Simulation summary

Compound, Space group, Method, Shear modulus μ [GPa], Young's modulus (Y) [GPa]
TmMnO3, Pnma, r2SCAN meta-GGA, 83, 215
Ti2NbTl, P4/mmm, r2SCAN meta-GGA, 51, 133
ScTiO, P4/nmm, r2SCAN meta-GGA, 76, 194
TaPd6Pt, I4/mmm, r2SCAN meta-GGA, 82, 218
Ti47ReIn16, Cm, DFT (PBEsol), 45, 119
perovskite PbRuO3, Pnma, r2SCAN meta-GGA, 60, 164
Mg2CuAg, P4/mmm, r2SCAN meta-GGA, 37, 94
CaMo2O4, Fd-3m, r2SCAN+U, 25, 72
NbCrSi, P-62m, DFT (PBEsol), 127, 320
Cu3Ir3S8, R-3m, r2SCAN meta-GGA, 38, 103
InTaO4, Cmmm, r2SCAN meta-GGA, 86, 226
Ta2CrB2, P4/mbm, DFT (PBEsol), 222, 533
Ni3RhSi2, Pmc2_1, r2SCAN meta-GGA, 79, 212
LaGaTe2, R-3m, r2SCAN+rVV10, 20, 50
Pd3Cu2, P4/mmm, r2SCAN meta-GGA, 45, 124
Pd3Al, Pm-3m, r2SCAN meta-GGA, 54, 146
Hf3Se2, I4/mmm, r2SCAN+rVV10, 52, 124
FeAg24Sn7, Imm2, r2SCAN meta-GGA, 25, 68
Co6Al5Ge, Cmmm, r2SCAN meta-GGA, 121, 298
Hf2ZrO, Cc, r2SCAN meta-GGA, 78, 200
NbNiOs, P6_3/mmc, r2SCAN+rVV10, 130, 339
SrMg2Rh, Cmcm, r2SCAN meta-GGA, 23, 59
PtC8S4F12, P2_1/c, r2SCAN+rVV10, 6, 15
Ca2Pd6Sb, C2/m, r2SCAN meta-GGA, 30, 81
Sc2TiPt3, P4/mmm, r2SCAN meta-GGA, 40, 111
Cu3Si, P6_3/mmc, r2SCAN meta-GGA, 62, 166
Ag2CdSiTeS3, Cm, r2SCAN+rVV10, 16, 43
Ba2ZnS3, Pnma, r2SCAN meta-GGA, 27, 68
ScAgGa, P-6m2, r2SCAN meta-GGA, 50, 127
Ta2NbRu3, Pmma, r2SCAN meta-GGA, 79, 215
Sr6Nb7O21, R-3, r2SCAN meta-GGA, 99, 254
Y2AgGa3, P3m1, r2SCAN meta-GGA, 51, 127